Q: What does LAK on r2SCAN geometries give for an O atom (bonded to 2 In and 1 Zn; 2.50 Å from the defect) at interstitial H (charge -1; as H on metal; nearest metals In at 1.8 Å, In at 1.9 Å, Zn at 2.2 Å, Zn at 3.5 Å and In at 3.5 Å) in amorphous oxide of In and Zn in the atomic ratio 5:1 (remark: such values missed their lab check; a learned potential made the glass; usually not the lowest form at this charge)?
A: The quadrupole coupling C_Q of ¹⁷O is 2.73 MHz.